{"formula": "RhTe4", "sg": "Ccce", "xc": "r2SCAN+rVV10", "total magnetic moment per atom [μ_B/atom]": 0.00}
{"formula": "CsTlY2Te4", "sg": "P2/m", "xc": "HSE06", "calculated bandgap energy [eV]": 1.72}
{"formula": "B20 CoGe", "sg": "P213", "xc": "r2SCAN", "bulk modulus B [GPa]": 174}
{"formula": "Li4VO4F", "sg": "P-1", "xc": "r2SCAN", "total magnetic moment per atom [μ_B/atom]": 0.00}
{"formula": "CuMnBr4", "sg": "I-4", "xc": "HSE06", "calculated bandgap energy [eV]": 1.92}
{"formula": "Cu3CsOTe", "sg": "P3m1, #156", "xc": "r2SCAN", "theoretical density [g/cc]": 4.79, "energy relative to the most stable decomposition products [meV per atom]": 154, "cohesive energy per atom [eV/atom]": 3.44}
{"formula": "ZnCs2BrCl3", "sg": "Pnma, #62", "xc": "HSEsol", "total magnetic moment per atom [μ_B/atom]": 0.00}
{"formula": "Na2As2Se3S", "sg": "P1, #1", "xc": "HSE06", "calculated lowest direct bandgap [eV]": 1.90}
{"formula": "LiNiPO4·3H2O", "sg": "P3", "case": "compare: mixture", "xc": "RPBE", "volume calculated with the RPBE functional [Å³ per atom]": 8.96, "RPBE formation energy [eV/atom]": -1.221, "largest atomic magnetic moment calculated with the RPBE functional [μ_B]": 1.64}
{"formula": "platinum chromium oxide (Pt5CrO12)", "sg": "P2/m, #10", "xc": "r2SCAN", "volume per atom [Å³ per atom]": 15.9}
{"formula": "L21 SnFeRu2", "case": "axis: c", "xc": "PBE, intrinsic part, bands filled at 300 K", "AHC [S/cm]": 349, "anomalous off-diagonal thermoelectric conductivity [A/(m K)]": 2.22}
{"formula": "Er2Ir6B", "sg": "Cm", "xc": "PBE", "E_form [eV/atom]": -0.62}